Computed values

WC predicts that the (10-11) surface plane of WPd₄ (R-3m) (4.8 Å slab) has a workfunction of 4.82 eV.

HSEsol+SOC gives IrRhSn (Pnma) (remark: doubtful: it includes the strain energy of another functional's geometry) an E_mix (ref. Rh₂Sn and Ir₂Sn, both Pnma) of 0.371 meV/atom.

PBEsol+DMFT predicts that a neutral In-on-Pd antisite in PtPd4InGe (P4/mmm) (28-atom cell) has a largest lasting magnetic moment of any d shell in the paramagnetic regime of 0.025 Bohr magnetons and a maximum equal-time d-shell moment of 0.723 Bohr magnetons.

DFT-PBEsol predicts that the (100) surface plane of titanium orthosilicate (TiSiO₄) (P-42₁m) (10.9 Å slab) has a computed minimum direct band gap of 1.840 eV.

DFT-PBEsol predicts that a neutral tin vacancy defect (VSn) (6-fold site) in AgTlSn₂Cl₆ (P1) (30-atom simulation cell) has a computed max. energy gap near EF of 1.357 eV and a computed energy of the lowest unoccupied state relative to the highest occupied state of 1.357 eV.

B1WC predicts that Sn substituting for Sb in SrCaSb (I4/mmm) (1 in 10) (remark: doubtful) has a computed max. energy gap near EF of 0.480 eV and a computed energy of the lowest unoccupied state relative to the highest occupied state of 0.480 eV.

DFT (r2SCAN) gives a neutral nickel vacancy defect (VNi) in Y₃Ni₂AuIn₃ (P31m) (27-atom simulation cell) a D(E) averaged from about 0.4 eV below to about 0.4 eV above EF of 0.576 states/eV per atom.

PET-OMat-S (machine-learned potential) predicts that V₆NiPt₃ (Amm2) has a cell volume per atom of 13.7 A^3/atom.

hybrid DFT (HSE06) predicts that the (010) surface plane of NaBH₃ (P-1) (12.7 Å slab) has a computed minimum direct band gap of 5.327 eV.

DFT (r2SCAN) gives the (100) surface plane of YInV₂O₈ (I-4m2) (7.0 Å slab) a valence band maximum below the vacuum level of 7.68 eV.

hybrid DFT (HSE06) predicts that the (010) surface of WCo5Pt6 (Cmmm) (11.3 Å film) has a computed Eg of 0.00 eV.

r²SCAN+D3(BJ) predicts that Hf₂S₃Se (P-3m1) has a formation energy of -1.81 eV per atom.

PET-MAD-S 1.6 (machine-learned potential) gives a neutral Si vacancy in Ta4CoSi (P4/mcc) (24-atom cell, from the pure elements) a formation enthalpy of 3.08 eV.

DFT-PBEsol predicts that a neutral Fe vacancy (next to 8 Fe, 2 Ni and 2 Pt) in Fe9PtPdNi (Pm) (24-atom cell) has an average outward relaxation of the first-neighbor shell around the defect of -0.033 Å and a maximum host-atom displacement of 0.273 Å.

DFT (r2SCAN) predicts that ZrNbMo2Cr4C4 (I4mm) has a cell volume per atom of 11.5 A^3/atom.

hybrid DFT (HSE06) predicts that the (001) surface of SrPb2F6 (Immm) (18.6 Å film) has a computed Eg of 5.51 eV.

SevenNet-0 (machine-learned potential) gives a neutral arsenic-on-bismuth antisite defect (AsBi) in Pd₅BiAs (P4/mmm) (28-atom cell, μi = μi(pure element)) a formation enthalpy of 0.22 eV.

DFT (r2SCAN) gives the (10-11) surface plane of α2-trititanium aluminide (10.1 Å slab) an average distance from each atom to its closest neighbor of 2.753 Å, a film thickness (nucleus to nucleus) of 9.435 Å and a shortest interatomic distance of 2.700 Å.

DFT (r2SCAN) predicts that bismuth substituting for phosphorus (BiP) in Zr₅Sn₃P (P6₃/mcm) (on 1 of 4 sublattice sites) has an energy of substitution of 3.46 eV.

SOGGA predicts that magnesium substituting for gallium (MgGa) in a sheet of InGaSSe (on 1 of 9 sublattice sites) has an E_vac − E_CBM of 5.22 eV.

DFT (r2SCAN) gives cadmium substituting for gold (CdAu) in K₃Au₃As₂ (R-3m) (on 1 of 12 sublattice sites) a unit-cell edge length a of 6.155 Å, a unit-cell parameter c of 20.47 Å, an average bond length at the dopant site (2 nearest neighbors) of 2.588 Å and a relative change in mean atomic volume of 0.271 %.

hybrid DFT (HSE06) gives potassium substituting for cesium (KCs) in Cs₂Co₃S₄ (C2/m) (on 1 of 8 sublattice sites) a computed max. energy gap near EF of 1.997 eV, a computed energy of the lowest unoccupied state relative to the highest occupied state of 1.997 eV, a M_tot per cell of 36 Bohr magnetons and a highest spin magnetic moment among all atomic sites of 2.621 Bohr magnetons.

DFT (r2SCAN) gives Ta substituting for Ti in TiCu2Al (Fm-3m) (1 in 8) an energy of substitution of 1.11 eV.

DFT (r2SCAN) predicts that the (010) surface plane of Ni₅Ge (Cmmm) (15.5 Å slab) has a computed Eg of 0.00 eV.

DFT-PBEsol predicts that ZrRuFeSn (F-43m) has a cell volume per atom of 15.6 A^3/atom.

DFT (r2SCAN) gives the (11-20) surface plane of Ba₂SrZn₂Ga₂ (R-3m) (9.0 Å slab) a workfunction of 2.71 eV.

hybrid DFT (HSE06) gives fluorine substituting for oxygen (FO) (next to 5 Li and 1 Ru) in Li₃RuO₄ (P2/c) (on 1 of 16 sublattice sites) a computed max. energy gap near EF of 1.974 eV, a computed energy of the lowest unoccupied state relative to the highest occupied state of 1.974 eV, a M_tot per cell of 1 Bohr magnetons and a highest spin magnetic moment among all atomic sites of 1.729 Bohr magnetons.

AM05 predicts that a neutral magnesium vacancy defect (VMg) (next to 10 Mg and 2 Y) in Mg₁₄YSn (P-6m2) (32-atom simulation cell) has a D(E) averaged from about 0.4 eV below to about 0.4 eV above EF of 0.542 states/eV per atom.

r²SCAN+rVV10 gives Co₇Ge₃Si (P3m1) a highest spin magnetic moment among all atomic sites of 1.838 Bohr magnetons.

BEEF-vdW predicts that wakefieldite (yttrium orthovanadate) has a computed max. energy gap near EF of 2.986 eV and a computed energy of the lowest unoccupied state relative to the highest occupied state of 2.986 eV. Experiment gives it an optical gap of 4.0 eV (approximate absorption edge).

HSE12s gives the (110) surface of Y2RuCo (Fm-3m) (11.8 Å film) a D(E) averaged from about 0.2 eV below to about 0.2 eV above EF of 0.523 states/eV per atom, a spin polarization near the Fermi level of -22.73 % and a highest spin magnetic moment among all atomic sites of 1.916 Bohr magnetons.

DFT (LDA) predicts that hydrogen substituting for oxygen (HO) (next to 1 Te) in gamma-tellurium dioxide (on 1 of 16 sublattice sites) has a M_tot per cell of 0.993 Bohr magnetons and a highest spin magnetic moment among all atomic sites of 0.206 Bohr magnetons.